Computed values

Calculations on MoFe3Si2 (space group P4/mmm) (-0.8% uniaxial strain along [001]) with MACE-MPA-0 (machine-learned potential) yield a strain energy per atom of 0.585 meV per atom and a uniaxial stress (tension positive) of -2.129 GPa.